PBE+D3(BJ) run on HfSSe [P3m1] finished: shear modulus (Hill average) = 27.14 GPa, Young's modulus (Hill average) = 65.61 GPa, elastic constant C11 = 130.6 GPa, elastic constant C12 = 24.81 GPa, elastic constant C13 = 8.39 GPa
MACE-MPA-0 (machine-learned potential) run on LiInAsCl [R3m] finished: lowest optical phonon at the zone centre (negative if imaginary) = 63.74 cm⁻¹
SevenNet-0 (machine-learned potential) run on Co-Rh-Al compound CoRhAl [Pmmm] finished: formation energy = -0.10 eV/atom
DFT (LDA) run on LiTaO3 [Cmcm] finished: energy relative to the R3c structure = 221.7 meV/atom